Simulation summary

At the Boltzmann equation in r²SCAN level, chalcopyrite beryllium silicon nitride (temperature: 300) shows an orientation-averaged phonon thermal conductivity at 300 K from r²SCAN Boltzmann transport calculations of 179.26 W/m·K, a lowest directional κL at 300 K (r2SCAN, phonon BTE) of 166.51 W/m·K, a ratio of maximum to minimum directional lattice thermal conductivity at 300 K from the Boltzmann transport equation with the r2SCAN functional of 1.23, a mean relative spectral width of the phonon modes at 300 K from Boltzmann transport theory at the r²SCAN level of 0.15 % and a relative coherence contribution to the lattice thermal conductivity at 300 K (BTE, r2SCAN) of 0.35 %.

At the r²SCAN level, SrCaAgF5 (strontium calcium silver fluoride) in Pnma, No. 62 shows a volume of 14.3 Å³ per atom.